SrGa2Se4 [Cccm] by r2SCAN+rVV10 => calculated band gap 2.18 eV
AlPO4 [P21, #4], valence-band holes by r2SCAN+SOC => Seebeck coefficient S at T = 300 K and doping concentration 1e+18 cm⁻³ 710 μV/K, Seebeck coefficient S at T = 300 K and doping concentration 1e+19 cm⁻³ 512 μV/K, Seebeck coefficient S at T = 300 K and doping concentration 1e+20 cm⁻³ 314 μV/K, Seebeck coefficient S at T = 300 K and doping concentration 1e+21 cm⁻³ 124 μV/K
Pd4TiZrHfAs4 [Pm, #6], electron carriers by r2SCAN+SOC (remark: The undoped crystal's own electrons and holes change the coefficient by 10 μV/K or more up to 10²⁰ per cm³ at 300 K, up to 10²¹ at 600 K and up to 10²¹ at 900 K, and the second set's often at heavier doping and lower temperature too. Those values, of which some even have their sign reversed, hang on the overlap, and on giving electrons and holes the same relaxation time. r2SCAN can close a real gap. HSE06 gives these bands no gap) => Seebeck coefficient S at T = 900 K and doping concentration 1e+18 cm⁻³ 24 μV/K, Seebeck coefficient S at T = 900 K and doping concentration 1e+19 cm⁻³ 23 μV/K, Seebeck coefficient S at T = 900 K and doping concentration 1e+20 cm⁻³ 17 μV/K, Seebeck coefficient S at T = 900 K and doping concentration 1e+21 cm⁻³ -29 μV/K
vacancy-ordered double perovskite Cs2TeBr6, electron carriers by HSE06+SOC => Seebeck coefficient S at T = 300 K and doping concentration 1e+18 cm⁻³ -507 μV/K, Seebeck coefficient S at T = 300 K and doping concentration 1e+19 cm⁻³ -311 μV/K, Seebeck coefficient S at T = 300 K and doping concentration 1e+20 cm⁻³ -135 μV/K, Seebeck coefficient S at T = 300 K and doping concentration 1e+21 cm⁻³ -34 μV/K